Computed values

monoclinic Co1 Ru3 W1 [#8] / PET-OMat-S (machine-learned potential) / Hill shear modulus 139.8 GPa / Hill-averaged Young's modulus 357.1 GPa / Poisson's ratio from the Hill-averaged bulk and shear moduli 0.277 / vL (polycrystal) 5.838 km s⁻¹ / polycrystalline shear wave velocity 3.243 km s⁻¹ / Debye temperature from elastic wave velocities 450.1 K
monoclinic Au4 K4 Si1 Sn1 [#5] / PET-MAD-S 1.6 (machine-learned potential) / Hill shear modulus 11.55 GPa / Hill-averaged Young's modulus 30.64 GPa / Poisson's ratio from the Hill-averaged bulk and shear moduli 0.326 / vL (polycrystal) 2.624 km s⁻¹ / polycrystalline shear wave velocity 1.333 km s⁻¹ / Debye temperature from elastic wave velocities 146.7 K
CuAu-I ordered In₀.₅Ga₀.₅As [#115] / SevenNet-l3i5 (machine-learned potential) / Hill shear modulus 25.76 GPa / Hill-averaged Young's modulus 66.49 GPa / C11 88.84 GPa / C12 28.91 GPa / C13 39.92 GPa / C33 81.14 GPa
rhombohedral Lu6 Mo1 O12 [#148], lattice parameters set to Sc₆MoO₁₂ values / PET-OMAD-S (machine-learned potential) / Hill shear modulus 64.31 GPa / Hill-averaged Young's modulus 174.8 GPa / C11 314.5 GPa / C12 193.9 GPa / C13 140.4 GPa / C33 294.9 GPa